PdSn4 in Ccce, (001) surface, 12.8 Å film; DFT-PBEsol; density of states within about 0.2 eV of the Fermi energy: 0.471 states/eV per atom
CdI2-type TiTe2, two-dimensional crystal, 1-layer; PBE+D3(BJ); density of states within about 0.2 eV of the Fermi energy: 0.495 states/eV per atom
Cu2SnBi in P-6m2, (11-20) surface, 6.4 Å film; PBE+D3 (remark: doubtful); density of states within about 0.2 eV of the Fermi energy: 0.453 states/eV per atom
wilkmanite (Ni3Se4) in #12, (001) face, slab thickness = 15.8 Å; DFT-PBE; density of states within about 0.2 eV of the Fermi energy: 0.619 states/eV per atom
rutile MoO2 in P42/mnm, (001) surface, 6.7 Å film; DFT (LDA); density of states within about 0.2 eV of the Fermi energy: 0.236 states/eV per atom
fcc Ni(110) surface, slab thickness = 9.9 Å; DFT-PBE; density of states within about 0.2 eV of the Fermi energy: 1.760 states/eV per atom; spin polarization near the Fermi level: -82.38 %; largest local magnetic moment (spin contribution): 0.766 μB
cubic GaV4S8(001) surface in #216, slab thickness = 9.6 Å; DFT-r2SCAN; density of states within about 0.2 eV of the Fermi energy: 0.139 states/eV per atom; spin polarization near the Fermi level: -77.51 %; largest local magnetic moment (spin contribution): 1.463 μB
hexagonal AlZr3(0001) surface in #194, slab thickness = 5.0 Å; rSCAN; density of states within about 0.2 eV of the Fermi energy: 1.878 states/eV per atom
cubic CdAg2Li(110) surface in #225, slab thickness = 7.0 Å; r2SCAN+D3(BJ) (remark: doubtful); density of states within about 0.2 eV of the Fermi energy: 0.363 states/eV per atom
tetragonal Cu2BaPAs in #107; DFT-r2SCAN; density of states within about 0.2 eV of the Fermi energy: 0.453 states/eV per atom
Cu3Al in Pmmn; DFT-PBE; density of states within about 0.2 eV of the Fermi energy: 0.326 states/eV per atom
hexagonal ZrAl(11-20) surface in #187, slab thickness = 7.7 Å; DFT-r2SCAN; density of states within about 0.2 eV of the Fermi energy: 0.719 states/eV per atom